We ran optB88-vdW on C54 TiSi2 [Fddd] and found that its relaxed volume difference with respect to the rev-vdW-DF2 value is 1.5 %.
When the loss of one H atom from adsorbed CH3N(C)CH2CH to the Al/Co-terminated CoAl(110) surface, leaving CH3N(C)CH2C* and H* is calculated with r2SCAN+rVV10//rev-vdW-DF2 (remark: not checked against measurements; the energy of spin polarization is rev-vdW-DF2's; the program warned about an electronic state; the slab's lower magnetic state isn't used), the surface reaction energy ΔE, each adsorbate in its own cell is -0.70 eV.
We ran LAK ΔSCF on r2SCAN geometries on an O atom (neighbours Ga at 1.83 Å (which has 4 O), Zn at 1.93 Å (3 O), In at 2.16 Å (6 O); 3.09 Å from the defect) at an O vacancy holding one H (charge -1; as H on metal; the missing O was bonded to 2 In, 1 Ga and 1 Zn; nearest metals Zn at 1.9 Å, In at 2.0 Å, In at 2.5 Å, Ga at 2.6 Å and Zn at 3.2 Å) in amorphous phase of In-Ga-Zn-O with 2:1:2 cation stoichiometry (remark: not checked against measurements; a learned potential made the glass; metals trap two of the electrons, and in HSE06 such forms are almost never as stable as charge +1; without the cell's charged background, about 0.2 eV higher per unit of positive charge) and found that its ΔBE(O 1s) relative to the O mean in the defect-free film is 0.08 eV.
When the Ta adatom on the Si-terminated Ta2Si(211) surface (CuAl2 structure) (lowest-energy displacement pattern found for the top atoms in the termination's own unit cell) is calculated with RPBE + transition-state theory with r2SCAN vibrations (remark: the same calculation in r2SCAN missed its lab check on pure metals' adatoms; a lower path may exist; this form of the face wouldn't be stable in equilibrium), the log10 of the defect diffusivity perpendicular to [-111] in cm²/s at 300 °C is -19.0, the log10(δD_s / cm³ s⁻¹) at 100 °C across [-111], stoichiometric crystal is -47.5, the log10(δD_s / cm³ s⁻¹) at 300 °C across [-111], stoichiometric crystal is -33.6 and the log10(δD_s / cm³ s⁻¹) at 400 °C across [-111], stoichiometric crystal is -29.7.
We ran RPBE on r2SCAN+rVV10 geometries on ferroelectric t-BaTiO3(001) (P4mm) between (001)-oriented silver plates with no voltage across them (17 cation planes thick, ending in TiO2, fcc Ag strained to fit the film, abrupt single-domain model) (remark: the same calculation in HSE06 missed its lab check; sensitive to the k-mesh; sensitive to spin; carriers spilled into the film in r2SCAN+rVV10, so barriers and fields reflect a pinned band edge, not the interface) and found that its electron barrier height for polarization directed away from the interface is -0.20 eV, its electron barrier Φe at the interface with positive bound polarization charge is -0.26 eV, its hole injection barrier at the electrode from which the polarization points away is 2.07 eV and its hole barrier Φh at the interface with positive bound polarization charge is 2.14 eV.
We ran scalar-relativistic r2SCAN on a two-atom system of uncharged Mg and Xe in free space (lowest-energy electronic solution found, vs. two non-interacting atoms) (remark: not checked against measurements) and found that its V(r = 0.5 Å) is 1234.5 eV, its V(r = 0.6 Å) is 735.5 eV, its V(r = 0.7 Å) is 456.9 eV, its V(r = 0.8 Å) is 284.9 eV, its V(r = 0.9 Å) is 182.4 eV and its V(r = 1 Å) is 121.7 eV.
We ran rev-vdW-DF2//r2SCAN+rVV10 on the reaction Si-H* + MoO2Br2 → Si-Br* + MoHO2Br on Si(100)-(2×1):H with one H per dimer atom (in-plane cell area 1.18 nm²) (remark: not checked against measurements) and found that its ΔEr for forming the adsorbed products from the non-interacting reactants is 0.06 eV, its ΔE_rxn (separated reactants → separated products) is 0.50 eV and its gaseous product desorption energy is 0.44 eV.
We ran r2SCAN-D4/SMD//B3LYP-D4 on aqueous Si-O scission with H3PO4 as the etching species (SiF3-OSiH3 cluster for SiO2) (3 additional explicit water molecules, 1 M etchant, associative mechanism) (remark: this method missed its lab check) and found that its Gibbs free energy of the reactant complex relative to the separated reactants at 25 °C is 21.7 kJ mol⁻¹, its free-energy difference at 25 °C (first intermediate, an adduct, minus separated reactants) is 8.8 kJ mol⁻¹, its Gibbs free energy of TS2 (Si–O bond formation) relative to the separated reactants at 25 °C is 21.3 kJ mol⁻¹, its Gibbs free energy of the second intermediate (adduct) relative to the separated reactants at 25 °C is 9.3 kJ mol⁻¹, its Gibbs free energy of the third intermediate (adduct) relative to the separated reactants at 25 °C is 17.1 kJ mol⁻¹ and its ΔG(separated reactants → TS4) at 25 °C (H transfer with Si–O bond breaking) is 42.1 kJ mol⁻¹.
When a (10-10)-cut slab of B4 (wurtzite, P63mc) ZnO with 6 cationic layers and vacuum on both sides (2×1 supercell, 3 HF adsorbed on each surface per 34 Å² cell) is calculated with r2SCAN+rVV10 (remark: not checked against measurements; sensitive to the arrangement of H; the k-mesh can miss a band edge), the electron affinity from the bulk CBM, averaged over both surfaces is 5.22 eV.
When the gas-phase reaction WMe5 → WMe4 + Me is calculated with a collision-limit estimate on r2SCAN-D4//PBE0-D3(BJ) (remark: not checked against measurements), the common logarithm of an upper bound on the high-pressure-limit rate constant in s⁻¹ at 200 °C is 0.8, the common logarithm of an upper bound on the high-pressure-limit rate constant in s⁻¹ at 300 °C is 3.8 and the common logarithm of an upper bound on the high-pressure-limit rate constant in s⁻¹ at 400 °C is 5.9.
We ran r2SCAN+rVV10 on the F interstitial in 3R-InSe and found that its Bader charge on F for defect charge state q = -1 is -0.87 e.
We ran harmonic transition-state theory on RPBE//rev-vdW-DF2 on the reaction Ru(EtCp)2* → Ru(cyclo[C(CHCH3)CHCHCHCH])(EtCp)* + H* on Ru/Si-terminated CsCl-type RuSi(110) (remark: the reactant is unbound in this method, so this means little) and found that its lg(k_fwd/s⁻¹) at 200 °C is -2.6, its lg(k_fwd/s⁻¹) at 300 °C is 0.1 and its lg(k_fwd/s⁻¹) at 400 °C is 2.0.
We ran r²SCAN on a N vacancy defect in alpha-GaN (ground-state structure at each charge state q) (remark: not checked against measurements) and found that its relaxation volume at charge +1, Fermi level at the top of the valence band is -0.8 Å³, its relaxation volume in charge state +1 with the Fermi level at the conduction band minimum is 4.9 Å³, its strain derivative of the defect formation energy, dE_f/dε, for biaxial tension in the (001) plane, q = +1, EF at the VBM is -9 meV/% and its strain sensitivity of the charged-state formation energy at the VBM, q = +1, uniaxial tensile stress along [100], signed per unit tensile strain is -3 meV/%.
When an O atom (bonded to 2 In and 1 Ga; 2.68 Å from the defect) at interstitial H (charge -1; as H on metal; nearest metals In at 1.8 Å, In at 2.2 Å, Ga at 2.3 Å, In at 2.6 Å and Ga at 3.5 Å) in amorphous InGaO_x (In/Ga = 2/1) is calculated with HSE06 on r2SCAN geometries (remark: such values missed their lab check; a learned potential made the glass; usually not the lowest form at this charge), the NQCC C_Q for ¹⁷O is 5.96 MHz.
When the (10-10) surface of Be [P63/mmc] (15.7 Å slab, relaxed in the 1×1 cell, cut between atomic planes 1.31 Å apart) is calculated with r²SCAN, the E_vac − EF is 4.5 eV. Experimentally, Be (hcp, P63/mmc) has a work function of 4.98 eV.
We ran r²SCAN on an O atom (bonded to 1 In, 1 Ga and 1 Zn; 3.60 Å from the defect) at an O vacancy holding one H (charge +1; as H on metal; the missing O was bonded to 2 In and 1 Zn; nearest metals In at 2.1 Å, Zn at 2.5 Å, In at 2.6 Å, Zn at 2.9 Å and Zn at 3.7 Å) in low-density non-crystalline InGaZnO4 (mass density 4.75 g/cm³) (remark: not checked against measurements; a learned potential made the glass; without the cell's charged background, about 0.2 eV higher per unit of positive charge; with the core hole its sign may differ) and found that its initial-state O 1s core-level binding energy shift relative to the O average in the defect-free film is 0.19 eV and its initial-state chemical shift of the O 1s XPS binding energy from the same atom's defect-free value is 0.04 eV.
We ran r2SCAN with HSE06 band edges on a Pt substitutional on Si in α-quartz SiO2 [P3221] (remark: spin-orbit coupling matters here, and is left out; less sure for a partly filled d or f shell; an unsure finite-size correction; the host's gap may be too narrow) and found that its ε(4−/2−) − Ev is 7.15 eV and its Ec − ε(4−/2−) is 0.65 eV.
When PH3 adsorbed on bare hexagonal La2O3(0001) (coverage 0.83 per nm², intact) is calculated with RPBE-D3//r2SCAN+rVV10 (remark: not checked against measurements), the E_ads (negative for stable adsorption) is -0.33 eV.
When the gas-phase oxidative-addition pathway from Co(CO)3 + SiH2Cl2 to Co(SiH2Cl)Cl(CO)3 is calculated with ωB97X-D3(BJ), the net atomic charge of Co in the product from Hirshfeld population analysis is -0.02 e.
We ran B2GP-PLYP-D3(BJ)//ωB97X-D3(BJ) on the gas-phase dissociation Ir(MeCp)(C2H4)2 → Ir(MeCp)(C2H4) + C2H4 (remark: not checked against measurements) and found that its bond dissociation energy (BDE) at 0 K is 2.21 eV.
When the gas-phase dissociative ionization e⁻ + Cu(acac)(SMe2) → Cu(SMe2) + acac⁺ (rearranged) + 2 e⁻ (acac: acetylacetonato) is calculated with B2GP-PLYP-D3(BJ)//ωB97X-D3(BJ) (remark: not checked against measurements), the thermodynamic threshold (T = 0 K) is 12.68 eV.
We ran PBEsol on rescaled r2SCAN geometries on a freestanding 0.18-nm-thick (010)-oriented thin film of Ni2Si [Pnma] (1-atomic-layer slab, [001] transport direction, 300 K) (remark: not checked against measurements) and found that its ballistic conductance per unit width for a Fermi level shift of -0.2 eV is 1.97 G₀/nm, its ballistic conductance per unit width for a Fermi level shift of -0.1 eV is 2.48 G₀/nm, its ballistic conductance per unit width for a Fermi level shift of +0.1 eV is 3.15 G₀/nm and its ballistic conductance per unit width for a Fermi level shift of +0.2 eV is 3.30 G₀/nm.
We ran transition-state theory on rev-vdW-DF2//r2SCAN+rVV10 (no better than guessing on published processes) on the initial uptake of tetrakis(dimethylamido)hafnium after the inhibitor acetylacetone (enol) (100 Pa; a layer with a one-molecule gap in each cell wherever it stays) on bare TiN(100) versus amorphous HfO2 with 6.7 OH per nm² (precursor at 10 Pa) (remark: this method missed its lab check on sticking probabilities; first steps on ideal surfaces, not a film's selectivity; one patch of a glass that a learned potential made; the limits are for a further step that takes 1 s or no time; this approach missed its lab check on selectivity; uptake on HfO2 is rough; uptake on TiN(100) may be too low) and found that its lower limit of the base-10 logarithm of the rate of uptake on TiN(100) relative to that on HfO2 at 150 °C is -16.0, its lower limit of the base-10 logarithm of the rate of uptake on TiN(100) relative to that on HfO2 at 250 °C is -14.8, its upper limit of log10 of the uptake rate on TiN(100) over that on HfO2 at 150 °C is -6.5 and its upper limit of log10 of the uptake rate on TiN(100) over that on HfO2 at 250 °C is -5.4.
We ran ωB97M-V//ωB97X-D3(BJ) on the gas-phase dissociation Si(O)MeF⁺ → SiMeF + O⁺ (remark: not checked against measurements) and found that its fragmentation energy at 0 K is 9.50 eV.
We ran r2SCAN with semicore states on an O atom (bonded to 2 In and 1 Zn at 1.95 to 2.12 Å) in amorphous phase of In-Ga-Zn-O with 4:2:3 cation stoichiometry (quenched sample no. 3, free of defects) (remark: such values missed their lab check; a learned potential made the glass) and found that its NQCC C_Q for ¹⁷O is 6.05 MHz.
When splitting of chemisorbed CH3C(C)CH3 into adsorbed CH3C(C)CH2 and a hydrogen adatom on Al-terminated Al3Ti(110) is calculated with RPBE//rev-vdW-DF2, the activation barrier relative to the adsorbed reactant is 1.23 eV.
We ran r2SCAN + SOC + Boltzmann transport with a constant mean free path on anyuiite (Pb2Au) (relaxed using the r2SCAN functional) (remark: not checked against measurements) and found that its [ρ(B) − ρ(0)]/ρ(0) (orbital, B ⊥ J, mean of three axes, Bλ = 100 T nm) is 1.6 %, its [ρ(B) − ρ(0)]/ρ(0) (orbital, B ⊥ J, mean of three axes, Bλ = 1000 T nm) is 45 %, its three-axis-averaged longitudinal orbital magnetoresistance at Bλ = 100 T·nm is 0.98 % and its three-axis-averaged longitudinal orbital magnetoresistance at Bλ = 1000 T·nm is 25 %.
We ran PBEsol on r2SCAN+rVV10 geometries on the Mo(110)/wz-Al0.67Sc0.33N(0001)/Mo(110) heterostructure under short-circuit conditions (8 cation planes thick, ordered alloy with zigzag chains of the rarer cation, bcc Mo strained to fit the film, abrupt single-domain model, with 1 N added for each outermost cation at its top interface, polarized away from the top interface) (remark: the same calculation in HSE06 missed its lab check; an electrode reconstructed) and found that its electron barrier height for polarization directed away from the interface is 1.80 eV, its electron barrier Φe at the interface with positive bound polarization charge is 1.05 eV, its hole injection barrier at the electrode from which the polarization points away is 0.87 eV and its hole barrier Φh at the interface with positive bound polarization charge is 1.62 eV.
When an O atom (bonded to 3 Ga at 1.85 to 1.87 Å) in amorphous GaZnO_x (Ga/Zn = 1/1) (quenched sample no. 2, free of defects) is calculated with r2SCAN with semicore states (remark: such values missed their lab check; a learned potential made the glass), the NQCC C_Q for ¹⁷O is 4.83 MHz.
When the reaction Si-F + H2O → Si-OH + HF of one molecule with one Si-F bond in fluorosilicate glass (SiOF) with 7 atomic percent fluorine (model composition Si36F8O68) (single 1.58 Å bond chosen as typical, d(Si–F) = 1.58 Å and d(Si–O) = 1.60, 1.61, 1.61 Å at the attacked Si, leaving F coordinated to 1 Si) is calculated with PBE0-D3(BJ) on r2SCAN+rVV10 geometries (remark: barely checked against measurements; the glass is a bond-switching model; probably about 0.2 eV too low, to judge by coupled cluster on molecules), the TS energy (relative to the isolated molecule and bare glass) is 1.01 eV and the transition-state energy above the molecule's lowest state beside the bond is 0.94 eV.
When an In atom (bonded to 5 O; to 6 O without the defect; 2.19 Å from the defect) at an O vacancy (charge 0; the missing O was bonded to 3 In and 1 Zn; nearest metals In at 1.8 Å, Zn at 1.8 Å, In at 2.2 Å, In at 2.9 Å and Zn at 3.7 Å) in amorphous In-Ga-Zn oxide (In:Ga:Zn = 1:1:2) is calculated with HSE06 on r2SCAN geometries (remark: such values missed their lab check, which had only other elements; a learned potential made the glass), the ¹¹⁵In C_Q is -257 MHz.
When glide by [001] on the (010) slip plane of TiO2 [P42/mnm] (cut between adjacent atomic planes with a spacing of 0.90 Å) is calculated with HSE06 on r2SCAN geometries (remark: not checked against measurements; the crystal is soft or unstable, so it depends on the cell's height), the unstable stacking-fault energy, also relaxed sideways is 1675 mJ/m².